DFT results

| crystal | symmetry | case | functional | remark | result |
|---|---|---|---|---|---|
| gas-phase reaction GeF3(OH) → GeF3 + OH | - | - | ωB97M-V//PBE0-D3(BJ) | not checked against measurements | bond dissociation enthalpy at 298 K 424.9 kJ/mol; Gibbs energy of reaction at 298 K and 1 bar 381 kJ/mol; Gibbs energy of reaction at 500 K and 1 bar 351 kJ/mol; Gibbs energy of reaction at 700 K and 1 bar 321 kJ/mol |
| the reaction cyclo[CH2CH2CH2CH2CHCH]* → cyclo[CH2CH2CH2CHCHCH]* + H* on Cu(111) | - | - | harmonic transition-state theory on r2SCAN+rVV10//rev-vdW-DF2 | the same calculation in rev-vdW-DF2 missed its lab check on barriers | log10 of the forward rate constant in s⁻¹ (200 °C) 4.1; log10 of the forward rate constant in s⁻¹ (300 °C) 5.6; log10 of the forward rate constant in s⁻¹ (400 °C) 6.6; log10 of the backward rate constant in s⁻¹ (300 °C, per site at unit coverages) 8.0; log10 of the reaction probability per collision from the gas (300 °C) -3.5 |
| a free-standing (100) film of 8 cation layers cut from tetragonal (P42/nmc) HfO2 | - | indexed on a 3.6 × 3.6 × 5.2 Å cell, with 1 × (3 O replaced by 2 N) on each face per 37 Å² cell | r2SCAN+rVV10 | not checked against measurements; it may have no barrier to the lower form; only metastable | mean cation Bader charge in cation layer 1 (counted from the surface, mean of both faces) 2.47 e; mean cation Bader charge in cation layer 2 (counted from the surface, mean of both faces) 2.54 e; mean cation Bader charge in cation layer 3 (counted from the surface, mean of both faces) 2.65 e; mean cation Bader charge in cation layer 4 (counted from the surface, mean of both faces) 2.67 e |
| diamond cubic silicon | - | fluorine in an interstitial position next to a substitutional carbon dopant, charge +1 | DFT-r2SCAN | such values missed their lab check; one k-point can split like atoms by about 0.3 eV; the frozen core may make Si's shifts 10 to 20% too large | initial-state Si 2p binding-energy shift from the perfect crystal (mean over 2 atoms 3.7 Å from the defect's centre) 0.25 eV; initial-state Si 2p binding-energy shift from the perfect crystal (mean over 2 atoms 4.4 Å from the defect's centre) 0.26 eV; initial-state Si 2p binding-energy shift from the perfect crystal (one atom 4.8 Å from the defect's centre) 0.32 eV; initial-state Si 2p binding-energy shift from the perfect crystal (one atom 5.0 Å from the defect's centre) 0.39 eV |
| bare Ru(0001) slab | - | reaction RuO4 → RuO3* + O* at a full inhibitor layer of thiophene (bound by thiophene → C4H4S*; 2.5 per nm²), 1.57 nm² cell | rev-vdW-DF2//r2SCAN+rVV10 | not checked against measurements; other bonds change too | reaction energy (from the separated reactants to the adsorbed products) -2.93 eV |
| solid Zr(C7H7)(C5H4Me) (C7H7 has SMILES C1=CC=C[CH-]C=C1) | - | molecular crystal, space group P21/c, 4 formula units per primitive cell | r2SCAN+rVV10//rev-vdW-DF2 | the same calculation in rev-vdW-DF2 missed its lab check on differences between like compounds | static sublimation energy (no vibrations) 111.8 kJ/mol; sublimation enthalpy at 298 K 106.1 kJ/mol |
| tetragonal polymorph of ZrO₂ (P42/nmc) with 3.12% of its cation sites taken by Y and 3.12% by V | - | stress-free, one quasi-random Zr30YVO64 cell | DFT-r2SCAN | not checked against measurements | shortest edge of the pseudocubic cell 5.098 Å; middle edge of the pseudocubic cell 5.103 Å; longest edge of the pseudocubic cell 5.226 Å |
| sapphire (alumina) | - | ruthenium at the aluminum position | DFT-HSE06 | - | distance from the Ru atom to its nearest neighbour, O (charge -1) 2.06 Å; displacement of the Ru atom from the lattice site (charge -1) 0.08 Å; distance from the Ru atom to its nearest neighbour, O (charge -5) 1.97 Å; displacement of the Ru atom from the lattice site (charge -5) 0.92 Å |
| ZnF₂ (110) with one ZnF₂ unit added | - | added Zn atom (originally bonded to 5 F), 1.65 nm² cell | r2SCAN+rVV10 | - | Bader charge of the Zn atom 1.50 e; length of the Zn atom's shortest bond to the surface 1.90 Å |
| dried amorphous SiO2, with strained, exposed Si and 1.4 free OH per nm² | - | Si atom (in C4H13N2Si; bonded to H and 2 N, and to O of the surface) of reacted SiH(NMe2)3 (split into C4H13N2Si (on O) and C2H6N (on Si)), coverage 0.69 per nm² | r2SCAN ΔSCF on r2SCAN+rVV10 geometries | its lab check passed, but had no case like this; one small patch, and a learned potential made the glass; the surface is metastable, as it has a lower form; other products may be lower | core-level Si 2p3/2 binding energy (from the vacuum level of the adsorbate-free surface, calibrated to one measured line) 107.13 eV; core-level Si 2p3/2 binding-energy shift (relative to the substrate's own line) -1.68 eV; initial-state part of the Si 2p3/2 shift (relative to the substrate's own line) -1.44 eV; final-state (screening) part of the Si 2p3/2 shift (relative to the substrate's own line) -0.24 eV |
| SiI₂N(C(CH₃)(NCH₃))(CH₃) adsorbed on a cobalt/silicon-terminated CoSi₂(110) slab | - | - | RPBE//rev-vdW-DF2 | the same calculation in rev-vdW-DF2 missed its lab check; some starts fell apart, so it may be short-lived | formation energy (against CH4(g), NH3(g), SiH4(g), HI(g) and H2(g)) 3.29 eV |
| initially clean AlN(101̄0) after adsorption of 19.4 F atoms per nm² | - | reaction 1/2 F2(g) → F(surface), 0.93 nm² cell | rev-vdW-DF2//r2SCAN+rVV10 | not checked against measurements; a rebuilt layer, which a real surface needn't reach | mean reaction energy (from zero up to this coverage) -3.71 eV; mean reaction energy (from 13.0 per nm² up to this coverage) -3.39 eV |
| aqueous [Sr(OH)(H2O)7]⁺ | - | distorted square antiprismatic, singlet | ωB97M-V/SMD//B3LYP-D4 with no outer waters | - | intrinsic atomic orbital charge on Sr 1.80 e; mean intrinsic atomic orbital charge per water ligand -0.01 e; intrinsic atomic orbital charge on the hydroxide ligand -0.72 e; intrinsic atomic orbital charge on the most positive H 0.426 e |
| initially clean Mo(110) after adsorption of 1.2 Cl atoms per nm² | - | reaction 1/2 Cl2(g) → Cl(surface), 0.84 nm² cell | rev-vdW-DF2//r2SCAN+rVV10 | r2SCAN+rVV10 missed its lab check | mean reaction energy (from zero up to this coverage) -3.01 eV |
| InGaZnO4 (R3m) with Hf on 11.1% of the In sites (1.4×10²¹ cm⁻³) | - | crystal with Ga and Zn in separate layers, periodic array of neutral dopants, at the undoped r2SCAN lattice, site symmetry m, no spin-orbit coupling | TASK on r2SCAN geometries | not checked against measurements; another form is close in energy, and other methods may prefer it | number of free electrons per dopant 1 |
| amorphous In-Ga-Zn-O (In:Ga:Zn = 5:1:3) | - | In atom (bonded to 5 O; to 6 O without the defect; 2.60 Å from the defect) at an O vacancy (charge +2; the missing O was bonded to 3 In and 1 Zn; nearest metals In at 2.3 Å, In at 2.3 Å, Zn at 2.6 Å, In at 2.6 Å and In at 3.7 Å) | DFT-r2SCAN | such values missed their lab check, which had only other elements; a learned potential made the glass | quadrupole coupling C_Q of ¹¹⁵In 197 MHz; field-gradient asymmetry η 0.58 |
| amorphous InGaZnO4 (cooled at 270 K/ps) | - | O atom (bonded to 1 In, 1 Ga and 2 Zn; 3.21 Å from the defect) at interstitial H (charge -1; as H on metal; nearest metals Ga at 1.5 Å, Zn at 2.5 Å, In at 2.6 Å, Zn at 2.9 Å and In at 3.3 Å) | DFT-r2SCAN | such values missed their lab check; a learned potential made the glass; usually not the lowest form at this charge; the sign means little, as η is near 1 | quadrupole coupling C_Q of ¹⁷O -3.22 MHz; field-gradient asymmetry η 0.97 |
| atomic oxygen adsorbate layer on the Sc/Si-terminated ScSi(010) slab (bulk cell with c < a < b) | - | 1.16 nm² cell | rev-vdW-DF2 | not checked against measurements; the surface itself rearranges; the program warned about an electronic state; may be far too high, as forms that rebuild the surface were set aside | mean formation energy per adsorbate (15.5 per nm², against O2(g)) -4.24 eV |
| niobium (Nb) | Im3̄m, No. 229 | in shear on (112) along [-1-11], other stresses relaxed | DFT-r2SCAN | - | strain energy (at 1.4% shear strain) 0.2 meV/atom |
| gaseous HfI4 | - | name: hafnium tetraiodide | B2GP-PLYP-D3(BJ)//ωB97X-D3(BJ) | not checked against measurements | vertical ionization energy 9.33 eV; adiabatic ionization energy 9.26 eV; adiabatic electron affinity 1.41 eV |
| baddeleyite (zirconia) | - | oxygen vacancy defect, charge +1, spin 1/2, on the O site with 3 Zr at a mean 2.09 Å, about C1 symmetry, nucleus: Zr with 6 O at 2.04 to 2.26 Å, 3.47 Å from the atom with the most spin | DD-PBE0 on HSE06 geometries | hardly checked against measurements for such a metal; much of the isotropic part may be the PAW potential's error; the isotropic part is numerically unsure by about 3 MHz; the orbital term is left out, and may be large; the isotropic part lacks core polarization | isotropic ⁹¹Zr hyperfine coupling a -26.2 MHz |
| aqueous-phase oxidation of GeH(GeH₃)(SiH₃)-SiH₃ (a model cluster for SiGe) with H₂O₂ at the Ge-Si bond | - | 3 further explicit waters, etchant at 1 mol/L, multistep oxidation | ωB97M-V/C-PCM//B3LYP-D4 | this method missed its lab check; the change with temperature is unreliable; ωB97M-V's barriers for Ge and SiGe are far above those from measured etch rates | log10 of the Eyring rate per bond in s⁻¹ (80 °C, 1 mol/L of etchant) -7.9 |
| Ir(111) (clean surface) | - | O atom (bonded to O, and to Ir of the surface; one of 2 alike) of intact adsorbed O3, coverage 0.98 per nm² | PBEsol ΔSCF on r2SCAN+rVV10 geometries | not checked against measurements; at best metastable, as a reacted form is lower | core-level O 1s binding-energy shift (relative to O bonded to O in gaseous O3, after adding the adsorbate-free surface's work function) -5.37 eV |
| •C≡Si3 defect near the interface of SiO₂ on polar-face 4H-SiC in model 3 | - | 0.7 Å into the 4H-SiC from interface 2, the C face, (000-1), of 4H-SiC against SiO2, total charge 0, reaction: C• + H2 → C-H + H | DFT-r2SCAN | one path at one site in one model; the same calculation in HSE06 missed its lab check | forward barrier 0.30 eV; reverse barrier 0.17 eV; reaction energy (final less initial state) 0.13 eV |
| gaseous PdO(OH)⁻ | - | triplet, anion of: hydroxooxopalladium | ωB97X-D3(BJ) | - | Hirshfeld charge on the Pd atom 0.17 e; Hirshfeld charge on the lone O on the central Pd -0.59 e; Hirshfeld charge on the hydroxo ligand -0.58 e; Hirshfeld spin population on the Pd atom 0.97; Hirshfeld spin population on the lone O on the central Pd 0.93; Hirshfeld spin population on the hydroxo ligand 0.10 |
| amorphous In-Ga-Zn-O (In:Ga:Zn = 1:3:6) | - | Zn atom (bonded to 4 O; 2.61 Å from the defect) at an O vacancy (charge +2; the missing O was bonded to 4 Zn; nearest metals Zn at 2.2 Å, Zn at 2.3 Å, Zn at 2.5 Å, Zn at 2.6 Å and Zn at 2.7 Å) | DFT-r2SCAN | such values missed their lab check; a learned potential made the glass | quadrupole coupling C_Q of ⁶⁷Zn 38.1 MHz; field-gradient asymmetry η 0.55 |
| LuNiSi₂ | Cmcm, No. 63 | r2SCAN structure, axes a < c < b | HSE06 + Boltzmann transport with a constant relaxation time | the same calculation in r2SCAN missed its lab check on Hall coefficients for a constant mean free path; a component's sign depends on the scattering that is assumed | ordinary weak-field Hall coefficient at 295 K (negative if electron-like) (field along a) 3.31 ×10⁻¹⁰ m³/C; ordinary weak-field Hall coefficient at 295 K (negative if electron-like) (field along b) -0.296 ×10⁻¹⁰ m³/C; ordinary weak-field Hall coefficient at 295 K (negative if electron-like) (field along c) 1.20 ×10⁻¹⁰ m³/C; ordinary weak-field Hall coefficient at 295 K (negative if electron-like) (averaged over directions) 1.41 ×10⁻¹⁰ m³/C |
| the gas-phase dissociative ionization e⁻ + SiF(OMe)2 → SiF(OMe)⁺ + OCH3 + 2 e⁻ | - | - | B2GP-PLYP-D3(BJ)//ωB97X-D3(BJ) | not checked against measurements | thermochemical threshold energy at 0 K 12.24 eV |
| Al7BN8 | Cm | interstitial Mg, an ordered alloy | DFT-r2SCAN | a lower state may be missing | unpaired electrons (charge +2) 0.0 |
| bcc W(110)/O (15.8 atoms/nm²)/bcc W(110) interface | - | listed from the bottom up, close-packed rows parallel | RPBE | the same calculation in r2SCAN missed its lab check; an idealized interface | work of separation (at the weakest cut) 0.32 J/m² |
| the reaction CHOH* → CH* + OH* on Si-terminated C49-TiSi2(021) (axes a < c < b) | - | - | r2SCAN+rVV10//rev-vdW-DF2 | not checked against measurements | reaction energy (each species adsorbed separately) -2.44 eV |
| third transition state in the aqueous cleavage of the Si-O bond of Si(OSiH3)2(OH)-OSiH3 (a cluster model of SiO2) by two HF | - | 3 further explicit waters, etchant at 1 mol/L, its parts already together, associative path; at this point: Si-O breaks | B3LYP-D4/C-PCM | - | Si-O distance (bond to the leaving group) 2.216 Å; magnitude of the imaginary frequency 101 cm-1 |